Simulation summary

* an isolated pair of neutral As and Bi atoms, lowest electronic state found, classical scattering by the repulsive part of the potential, by centre-of-mass energy: scalar-relativistic PBE0 (remark: not checked against measurements) momentum-transfer cross section at 100 eV 5.14 Å², momentum-transfer cross section at 300 eV 3.32 Å², momentum-transfer cross section at 1000 eV 1.90 Å², momentum-transfer cross section at 3000 eV 1.04 Å²
* isolated neutral Co–Cu atom pair, lowest electronic state found, classical scattering, repulsive part of the potential, vs. center-of-mass energy: scalar-relativistic CCSD(T) (remark: not checked against measurements; less sure, as one determinant describes the pair poorly) momentum-transfer cross section at 100 eV 3.32 Å², momentum-transfer cross section at 300 eV 2.06 Å², momentum-transfer cross section at 1000 eV 1.08 Å², momentum-transfer cross section at 3000 eV 0.573 Å²